Calculated properties

PBEsol (partly with r2SCAN force constants) + T-matrix and Boltzmann transport run on 3C-silicon carbide, Zn_C, charge state +1, 3 unpaired electrons, free-carrier scattering neglected, defect concentration 1 × 10²⁰ cm⁻³ (remark: the same calculation in r2SCAN missed its lab check on dopants that give free carriers; the defect's scattering is probably a little low; leaves out scattering by the defect's spin or reorientation; may not be converged in the phonon mesh; from a small supercell, whose images affect the defect strongly) finished: lattice thermal conductivity at 200 K = 263 W/(m K), lattice thermal conductivity at 400 K = 152 W/(m K), lattice thermal conductivity at 600 K = 110 W/(m K)